Mn₄CsAs₃ (P4/mmm, No. 123)
functional: r²SCAN+rVV10
theoretical density: 5.18 g/cm3
formation energy with respect to competing phases: -56 meV/atom
cohesive energy: 3.56 eV per atom

AlPtGd (Pnma, No. 62)
functional: r²SCAN
theoretical density: 10.51 g/cm3
formation energy with respect to competing phases: -68 meV/atom
cohesive energy: 5.61 eV per atom
DOS at the Fermi level: 0.46 per eV per atom

YLiCs₂Sb₂ (P4̄m2, No. 115)
functional: r²SCAN
theoretical density: 4.29 g/cm3
formation energy with respect to competing phases: -23 meV/atom
cohesive energy: 2.94 eV per atom

VMnF₅ (C2/c, No. 15)
functional: r²SCAN+U
theoretical density: 3.59 g/cm3

shandite SnInCo₃S₂
functional: GGA-PBE
theoretical density: 7.10 g/cm3
formation energy with respect to competing phases: 20 meV/atom
cohesive energy: 4.15 eV per atom
DOS at the Fermi level: 0.213 per eV per atom

SrPdTl2 (Cmcm)
functional: GGA-PBE
theoretical density: 9.34 g/cm3
formation energy with respect to competing phases: -24 meV/atom
cohesive energy: 2.76 eV per atom
DOS at the Fermi level: 0.54 per eV per atom

Al₂CuLi (Cmcm, No. 63), without spin polarization
functional: r²SCAN
theoretical density: 3.30 g/cm3
cohesive energy: 3.37 eV per atom
DOS at the Fermi level: 0.25 per eV per atom

Fe₄CoZnO₈ (F4̄3m, No. 216)
functional: r²SCAN+U
theoretical density: 5.23 g/cm3
formation energy with respect to competing phases: 6 meV/atom

PtYAs (F4̄3m, No. 216)
functional: r²SCAN
theoretical density: 9.15 g/cm3
cohesive energy: 5.49 eV per atom
DOS at the Fermi level: 0.01 per eV per atom

NaSnP (P63mc)
functional: rev-vdW-DF2
theoretical density: 3.74 g/cm3

NiSmO₃ (Pnma, No. 62)
functional: GGA-PBE
theoretical density: 7.65 g/cm3
formation energy with respect to competing phases: -38 meV/atom
DOS at the Fermi level: 0.22 per eV per atom

Be₂Mn (P6₃/mmc, No. 194)
functional: GGA-PBE
theoretical density: 4.75 g/cm3
formation energy with respect to competing phases: -101 meV/atom
cohesive energy: 4.04 eV per atom
DOS at the Fermi level: 0.50 per eV per atom
experimental value: density = 4.494 g/cm³ (X-ray density)